First-principles data

We ran B2GP-PLYP-D3(BJ)//ωB97X-D3(BJ) on gaseous Ru(PhEt)(cod) (name: (1,5-cyclooctadiene)(ethylbenzene)ruthenium) (remark: not checked against measurements; the ion is at best metastable; a dipole-bound anion wouldn't show in this basis) and found that its adiabatic electron affinity is -0.46 eV.
When the reaction SnCl<sub>2</sub>(NH<sub>2</sub>)<sub>2</sub>(g) + e⁻ → SnCl<sub>2</sub>(NH<sub>2</sub>)(g) + NH<sub>2</sub>⁺(g) + 2e⁻ is calculated with r²SCAN-D4//ωB97X-D3(BJ) (remark: not checked against measurements), the thermochemical threshold energy at 0 K is 13.82 eV.
We ran LC-ωPBE-D3(BJ)/SMD//B3LYP-D4 on the aqueous cleavage of the Si-O bond of Si(OSiH3)2(SiH3)-OSiH3 (a cluster model of silicon's native oxide) by HF2⁻ (with 3 extra explicit water molecules and 1 M etchant, via an associative route) (remark: this method missed its lab check) and found that its Gibbs energy of the reactant complex relative to the separated reactants (25 °C) is 39.8 kJ/mol, its Gibbs energy of the first transition state relative to the separated reactants (Si-F forms, 25 °C) is 53.9 kJ/mol, its Gibbs energy of the intermediate relative to the separated reactants (adduct, 25 °C) is 44.6 kJ/mol, its Gibbs energy of the second transition state relative to the separated reactants (Si-O breaks and H transfer, 25 °C) is 59.1 kJ/mol and its Gibbs energy of the product complex relative to the separated reactants (25 °C) is 21.1 kJ/mol.
When subsurface hydrogen occupying an interstitial position in Si-terminated tetragonal WSi<sub>2</sub>(112) (1.2 H atoms/nm², lowest-energy site 2.15–4.3 Å below the surface) is calculated with rev-vdW-DF2, the vibrational frequency of H in the fixed host (lowest of three modes) is 920 cm⁻¹, the vibrational frequency of H in the fixed host (middle of three modes) is 1020 cm⁻¹ and the vibrational frequency of H in the fixed host (highest of three modes) is 1338 cm⁻¹.
We ran ωB97M-V//ωB97X-D3(BJ) on the gas-phase ion-pair dissociation e⁻ + CFClBr → CFBr⁺ + Cl⁻ + e⁻ (remark: not checked against measurements) and found that its thermochemical threshold energy at 0 K is 8.81 eV.
When H2 adsorbed on TiN(111), with a full layer of O in the places of the next N, and H on one O in three, carrying the product of O-H* + RuO4 → O* and (RuO4·H)* (0.93 nm² supercell) is calculated with rev-vdW-DF2//r²SCAN+rVV10 (remark: not checked against measurements; a structure isn't fully relaxed; includes a rearrangement of the surface; the adsorbed molecule has a nearly broken bond; the reference surface relaxed to a lower form), the molecular adsorption energy (negative if bound) is -0.98 eV.
When halite-structured Al<sub>0.67</sub>Sc<sub>0.33</sub>N with a cation-site Ca occupancy of 18.8% and compensating nitrogen vacancies making up 6.25% of the N sublattice (no applied stress, one SQS realization with cell contents Al<sub>23</sub>Sc<sub>16</sub>Ca<sub>9</sub>N<sub>45</sub>) is calculated with r²SCAN+rVV10, the effective coordination number of N is 4.3 and the mean bond length of N is 2.067 Å.
We ran DFT (LDA) on oxygen-deficient Be-doped rutile TiO<sub>2</sub> (1 Ti-site Be and 1 O vacancy in 12 f.u.) (lowest in energy of the configurations sampled, zero-stress P1 structure, undistorted rutile axes a ≤ b, monodomain at 0 K with strain held fixed) (remark: the same calculation in r2SCAN+rVV10 missed its lab check; the cell is polar, so this may be a frozen ferroelectric's response; undoped rutile TiO2 comes out much too soft) and found that its lowest principal static permittivity is 75.0, its middle principal static permittivity is 81.3 and its highest principal static permittivity is 160.
When O-site F (FO) in cubic scandium oxide in Ia-3 is calculated with hybrid DFT (HSE06) (remark: a charge may not be stable; the host's gap may be too narrow; this method missed its lab check), the transition level above valence band (+1/0) is 5.38 eV, the transition level below conduction band (+1/0) is 0.33 eV, the transition level above valence band (0/-1) is 5.52 eV and the transition level below conduction band (0/-1) is 0.20 eV.
When an oxygen divacancy (VO–VO) in monoclinic hafnium oxide (charge -1, spin 1/2, on the O site with 4 Hf at a mean 2.20 Å and the O site with 4 Hf at a mean 2.20 Å, about Ci symmetry, nucleus: Hf with 6 O at 2.05 to 2.26 Å, 3.42 Å from the atom with the most spin, mean of 2 alike) is calculated with r²SCAN on HSE06 geometries (remark: hardly checked against measurements for such a metal; the orbital term is left out, and may be large; the isotropic part lacks core polarization), the isotropic ¹⁷⁷Hf hyperfine coupling a is 3.91 MHz and the axial ¹⁷⁷Hf hyperfine coupling b (A∥ = a + 2b) is 1.11 MHz.
When zinc-blende SiC (3C, F-43m) containing 4.5×10²⁰ Sn atoms/cm³ in place of 0.926% of the C atoms (periodic arrangement of neutral dopant atoms, cell size and shape as in the undoped r2SCAN bulk) is calculated with DFT (r2SCAN) (remark: not checked against measurements), the mean linear lattice strain if the cell were freed is 0.351 %, the linear lattice strain per dopant density is 7.84 Å³ and the calculated change in the band gap from the dopants' lattice strain alone is 0.007 eV.
When one He atom in fluorosilicate glass (SiOF) with 7% F (modelled as Si36F8O68) (at one cell's lowest site, centred 3.01 Å from the nearest atom of the undisturbed glass, closest contact He to F 3.01 Å) is calculated with rev-vdW-DF2 on r²SCAN+rVV10 geometries (remark: not checked against measurements; the glass is a bond-switching model), the solution energy (from the free gas, negative if bound) is -0.06 eV.
We ran rev-vdW-DF2 on one nickel atom on free-standing monolayer 1H-TaS<sub>2</sub> with oxygen in place of one sulfur of the upper face (at the saddle point for penetration through the sheet) and found that its height above the sheet's mid-plane is 0.41 Å, its Bader charge of Ni is 0.05 e, its Hirshfeld moment of Ni is 0.00 μB, its net spin moment is 0 μB, its shortest Ni-S distance is 2.16 Å and its shortest Ni-Ta distance is 2.48 Å.
When Ga vacancy (V_Ga) near the heterojunction of pseudomorphic Al<sub>0.5</sub>Ga<sub>0.5</sub>N with GaN(0001) (GaN (000-1) N-face against Al<sub>0.5</sub>Ga<sub>0.5</sub>N, interface 2, 6.0 Å into Al<sub>0.5</sub>Ga<sub>0.5</sub>N, site bonded to 4 N) is calculated with hybrid DFT (HSE06) (remark: one site in one model; the defect moves or rebonds away from this site), the net spin moment (charge state +3) is 0.00 μB and the shortest distance across the vacancy, N-N (charge state +3) is 1.26 Å.
When the isolated neutral Kr–Bi diatomic system (lowest potential curve found, separated-atom asymptote set to zero) is calculated with scalar-relativistic r²SCAN (remark: not checked against measurements), the interaction energy (0.8 Å apart) is 702.0 eV, the interaction energy (0.9 Å apart) is 438.0 eV and the interaction energy (1 Å apart) is 280.9 eV.
When an unsupported nanowire of diameter 0.87 nm with its axis along [110], made of cobalt disilicide in Fm-3m (modeled as a periodic Co<sub>6</sub>Si<sub>12</sub> cell of 18 atoms) is calculated with PBEsol on rescaled r²SCAN geometries (remark: this method missed its lab check on elements' work functions), the work function is 4.74 eV.
When originally adsorbate-free Si(100) with buckled dimer rows in p(2×2) order, with 1.7 HBr nm⁻² added by adsorption (1.18 nm² surface cell) is calculated with r²SCAN+rVV10 (remark: from a provisional projection), the mean Br-Si ICOHP (added Br bonded to 1 Si) is -6.21 eV and the mean Br-Si bond order ICOBI (added Br bonded to 1 Si) is 0.91.
When solid Ni(C4H7N2O2)2 (C4H7N2O2 has SMILES CC(=N[O-])C(C)=NO) (molecular crystal, space group C2/c) is calculated with rev-vdW-DF2 (remark: this method missed its lab check on differences between like compounds; the crystal has an imaginary mode), the change in zero-point energy on sublimation is -4.9 kJ/mol.
We ran DFT (PBEsol) on an O vacancy in a stack of monoclinic HfO<sub>2</sub>(010) sandwiched between Pt(111) electrodes (2.1 Å from the terminating plane of the electrode at interface 1, local bonding 2 Hf + 1 Pt, density per area 9.4×10¹³ cm⁻²) (remark: one site in one model; not checked against measurements) and found that its formation energy at the electrode's Fermi level (against O2 molecules) is 2.59 eV, its scavenging energy to move this site's O into the electrode (negative if favourable) (between the electrode's inner atoms) is 3.68 eV and its energy to move this site's O to the nearer interface (negative if favourable) is 0.07 eV.
We ran RPBE//rev-vdW-DF2 on an adlayer of NO on Si-terminated Mo3Si(110) (1.35 nm² cell) (remark: not checked against measurements; the surface itself rearranges) and found that its mean adsorption energy per adsorbate (negative if bound) (11.8 per nm²) is -1.21 eV, its mean adsorption energy per adsorbate (negative if bound) (13.3 per nm²) is -0.98 eV and its mean adsorption energy per adsorbate (negative if bound) (14.0 per nm²) is -0.90 eV.
We ran RPBE//rev-vdW-DF2 on the reaction Ta(CH3)3Cl2* → Ta(CH3)2Cl2* + CH3* on N-terminated ε-TaN(10-11) (remark: it probably has a faster way to split; further bonds break past the saddle; the top lies below the separated reactants or products) and found that its activation barrier from the adsorbed reactant is -0.04 eV and its energy of the transition state relative to the gas-phase reactant is -1.58 eV.
When cyclohexene adsorbed on bare Cu(111) (undissociated, 1.14 molecules/nm²) is calculated with r²SCAN+rVV10, the shortest bond from adsorbate C to surface Cu is 2.51 Å and the largest change in C-C bond length on adsorption is 0.022 Å.
We ran DFT (r2SCAN) on a vacant Zr site (VZr) in zircon (ZrSiO<sub>4</sub>) (q = -4) (remark: such values missed their lab check, which had only other elements) and found that its initial-state Zr 3d binding-energy shift from the perfect crystal (mean over 4 atoms 3.5 Å from the defect's centre) is -1.48 eV.
We ran hybrid DFT (HSE06) on H_i near the SiO<sub>2</sub>/4H-SiC interface on the polar c-plane faces (4.6 Å into the 4H-SiC from interface 1, the Si face, (0001), of 4H-SiC against SiO2, bonded to 1 C + 1 Si at charge +1, bonded to 3 Si at charge -1) (remark: one site in one model; a metastable level; its depth differs with its charge; this method missed its lab check; includes rebonding) and found that its vertical level above valence band of 4H-SiC (charge -1 to 0) is 0.43 eV, its relaxation energy after the vertical transition (charge -1 to 0) is 0.78 eV and its mass-weighted displacement ΔQ between the charge states (0/-1) is 5.1 amu^½ Å.
We ran PBE0-D3(BJ) on the gas-phase reaction ZrF4 + H2S → ZrF3(SH) + HF (remark: not checked against measurements) and found that its reaction enthalpy at 298 K is 86.4 kJ/mol and its reaction entropy at 298 K and 1 bar is 19 J/(mol K).
When the reaction Si-H* + Ru(tmm)(CO)3 → Si-Ru(CO)3(tmm·H)* (Ru(tmm)(CO)3 = tricarbonyl(trimethylenemethane)ruthenium) on Si<sub>0.5</sub>Ge<sub>0.5</sub>(100)(2×1) at 1 ML H coverage (one H on each dimer atom) (10 Pa gas pressure, 1.22 nm² cell) is calculated with transition-state theory on optB88-vdW//r²SCAN+rVV10 (remark: r2SCAN+rVV10 missed its lab check on sticking probabilities; from a constrained structure, not a true saddle; one random arrangement of the alloy; with estimated vibrations), the log10 of the rate constant of the reaction from the adsorbed state in s⁻¹ (250 °C) is -4.7.
When the reaction of the silicon oxynitride model cluster Si(NH<sub>2</sub>)<sub>2</sub>(OH)-OSiH<sub>3</sub> with HF in water to break the Si–O bond (with 3 extra explicit water molecules and 1 M etchant, via an associative route) is calculated with ωB97M-V/C-PCM//B3LYP-D4 (remark: this method missed its lab check), the Gibbs energy of the third intermediate relative to the separated reactants (adduct, 25 °C) is -43.6 kJ/mol, the Gibbs energy of the fourth transition state relative to the separated reactants (Si-F forms, 25 °C) is -10.5 kJ/mol, the Gibbs energy of the fourth intermediate relative to the separated reactants (adduct, 25 °C) is -62.1 kJ/mol, the Gibbs energy of the fifth transition state relative to the separated reactants (Si-O breaks, 25 °C) is 9.1 kJ/mol and the Gibbs energy of the product complex relative to the separated reactants (25 °C) is -33.3 kJ/mol.
When the reaction C2H2(g) → C2H2* (addition to dangling bonds; one C atom bonds to each site) at neighbouring atoms of two dimers in one row (bare Ge and bare Ge) on clean Ge(001)-(2×1) surface (2.56 nm² surface cell) is calculated with r²SCAN+rVV10, the length of the new C-Ge bond in the product (shorter of two) is 2.00 Å and the length of the new C-Ge bond in the product (longer of two) is 2.01 Å.
When nitrogen substituting for oxygen in amorphous indium gallium zinc oxide (In:Ga:Zn = 3:1:1) (oxygen site, original nearest neighbors: Zn 1.91 Å, In 2.02 Å, In 2.03 Å) is calculated with HISS (remark: a learned potential made the glass; not checked against measurements, and a related check on crystals missed; a single hole may be bound too weakly; one site in one model), the transition level below conduction band (+1/0) is 0.84 eV, the transition level below conduction band (0/-1) is 0.84 eV, the transition level above valence band (+1/0) is 2.28 eV and the transition level above valence band (0/-1) is 2.27 eV.
We ran r²SCAN+rVV10 on the reaction O-H* + SiH2Cl2 → O-SiH2Cl* + HCl on amorphous Al2O3 with 7.2 OH per nm² (1.11 nm² cell) (remark: one patch of a glass that a learned potential made; other bonds change too; the saddle covers only part of the step; the slab has a lower form) and found that its H-Cl distance at the transition state (a bond that the reaction forms) is 2.10 Å, its Si-O distance at the transition state (a bond that the reaction forms) is 1.71 Å, its O-H distance at the transition state (a bond that the reaction breaks) is 1.00 Å, its Si-Cl distance at the transition state (a bond that the reaction breaks) is 2.68 Å, its lower bound on the transition state's imaginary frequency is 72 cm-1 and its zero-point correction to the transition-state energy (relative to the separated reactants) is 0.07 eV.
When wurtzite AlN with Mg on 8.33% of the cation sites and Ti on 8.33% of the cation sites ((0001) film at +1% biaxial strain, one quasi-random Al40Mg4Ti4N48 cell, single domain) is calculated with DFT (r2SCAN) (remark: not checked against measurements), the piezoelectric constant e33 is 2.02 C/m², the piezoelectric constant e31 is -0.52 C/m², the piezoelectric constant e15 is -0.18 C/m² and the piezoelectric constant e31,f of a clamped film is -1.31 C/m².
When the gas-phase reaction SnH2(AsH3) → SnH2 + AsH3 is calculated with PBE0-D3(BJ), the Sn-As distance to the leaving ligand in the reactant is 2.784 Å, the total Wiberg-Mayer bond order to the leaving ligand is 0.61, the relaxed force constant of the bond that breaks is 55 N/m, the Bader charge on the leaving ligand in the reactant is 0.12 e and the electronic dissociation energy to unrelaxed fragments is 74 kJ/mol.